| Compound | Symmetry | Theory | Remark | Mixing enthalpy with respect to P4/mmm Y3CuZn2 and P4/mmm Y3CuAg2 [meV atom⁻¹] |
|---|---|---|---|---|
| Y3CuZnAg | I4/mmm | DFT (r2SCAN) | doubtful: the k-mesh, or the interpolation on it, may be too coarse | 7.345 |
| Y6Cu2ZnAg3 | I4mm | DFT (r2SCAN) | doubtful: the k-mesh, or the interpolation on it, may be too coarse | 3.485 |